DFT results

compound & space group & method & result \\
\hline
PdEu$_2$Si$_3$ & P6/mmm & r²SCAN & colour CIELAB (L*) 70; colour CIELAB (a*) -1; colour CIELAB (b*) 1; colour CIELAB (C*) 2 \\
TbErAg2S4 & Cmm2 & r2SCAN shifted to the HSE06 gap & refractive index at 589 nm (along a) 2.81; refractive index at 589 nm (along b) 2.81; refractive index at 589 nm (along c) 2.73 \\
Pu$_2$InCl$_6$ & P$\bar{3}$1m & r2SCAN+rVV10 & hole mass (in the ab plane) 33 m_e \\
Al$_{10}$Nb & Fd$\bar{3}$m & r²SCAN & states at the Fermi level 0.42 per eV per atom \\
Ru$_3$CeSi$_2$ & P6/mmm & r²SCAN & volume 16.2 Å³ per atom \\
AuAg$_3$Ba$_8$ & R$\bar{3}$m & r2SCAN+rVV10 & magnetic moment 0.09 μB per atom \\
C14H12ClIN2O3 & P-1 & r2SCAN+rVV10 & hole mass (at 3° from a) 3.6 m_e; hole mass (at 5° from b) 15 m_e \\
Li2Sc2NpS6 & C2/m & r²SCAN & mean Bader basin volume (Li) 3.9 Å³; mean Bader basin volume (Sc) 10.1 Å³; mean Bader basin volume (Np) 18.5 Å³; mean Bader basin volume (S) 30.3 Å³ \\
Ni$_4$YP$_3$ & P4/mmm & r²SCAN & shear modulus 80.3 GPa; Young's modulus 208 GPa; Poisson ratio 0.29; density 6.61 g/cm³; hydrostatic bulk modulus 167 GPa; universal anisotropy index 0.18 \\
Cr$_3$Ti$_3$Si$_5$ & C2/m & r²SCAN & electrons per atom (filled shells, Ti 3d) 3.1; band centre from the Fermi level (filled shells, Ti 3d) -2.13 eV; electrons per atom (filled shells, Cr 3d) 5.4; band centre from the Fermi level (filled shells, Cr 3d) -2.28 eV; electrons per atom (filled shells, Si 3p) 2.9; band centre from the Fermi level (filled shells, Si 3p) -4.01 eV \\
Gd2Rh5B4 & Fmmm & r²SCAN & formation energy -0.77 eV per atom \\
Fe$_2$LiP$_3$O$_{10}$ & P2$_1$/m & r2SCAN+U & hole mass (along a) 23 m_e \\